Simulation summary

r2SCAN+rVV10 run on N2O adsorbate on non-crystalline InGaZnO4 with an areal density of 6.9 OH groups per nm², coverage 0.86 per nm², intact (remark: not checked against measurements; one small patch, and a learned potential made the glass; the surface is metastable, as it has a lower form) finished: E_ads (negative for stable adsorption) = -0.43 eV
DD-RSH-CAM run on alpha-quartz SiO2 in P3221, interstitial Zn finished: distance between Zn and its nearest neighbor O in the +2 charge state = 1.96 Å, distance between Zn and its nearest neighbor O in the +1 charge state = 2.17 Å, distance between Zn and its nearest neighbor O in the 0 charge state = 2.13 Å, distance between Zn and its nearest neighbor Si in the -2 charge state = 2.33 Å